First-principles data

Calculations on TiAl [#123] (L1_0 structure, (100) plane stretched equally in both in-plane directions, free to relax along its normal) with r2SCAN (remark: run without spin, though a magnetic state lies lower at the highest stress) yield an in-plane normal stress σ_[010] at σ_max (+ for tension) of 10.9 GPa, an in-plane normal stress perpendicular to [010] at maximum stress (tension positive) of 8.98 GPa, a d_min(Ti–Al) at peak stress (neighbor pairs of the unstrained lattice) of 2.84 Å, a d_max(Ti–Al) at peak stress over pairs that are neighbors at zero strain of 3.13 Å, a minimum Ti–Ti distance at maximum stress among atoms that are neighbors in the unstrained crystal of 2.8 Å and a length of the longest original Ti–Ti bond at the stress maximum of 2.80 Å.

With r2SCAN, we obtain for NbN [#225] (isotropic in-plane tensile strain, (100) orientation, out-of-plane lattice spacing optimized) (remark: in r2SCAN the structure is unstable, or nearly so, even before it's strained) an in-plane normal stress σ_[010] at σ_max (+ for tension) of 39.6 GPa, an in-plane normal stress perpendicular to [010] at maximum stress (tension positive) of 39.6 GPa, a d_min(Nb–N) at peak stress (neighbor pairs of the unstrained lattice) of 2.09 Å and a d_max(Nb–N) at peak stress over pairs that are neighbors at zero strain of 2.51 Å.

Calculations on Ru [#225] (under uniaxial strain perpendicular to (110), in-plane lattice parameters fixed) with r2SCAN (remark: run without spin, though a magnetic state lies lower at the highest stress; past the first instability in r2SCAN) yield an in-plane normal stress σ_[001] at σ_max (+ for tension) of 28.9 GPa, an in-plane normal stress perpendicular to [001] at maximum stress (tension positive) of 16.8 GPa, a minimum Ru–Ru distance at maximum stress among atoms that are neighbors in the unstrained crystal of 2.68 Å and a length of the longest original Ru–Ru bond at the stress maximum of 3.24 Å.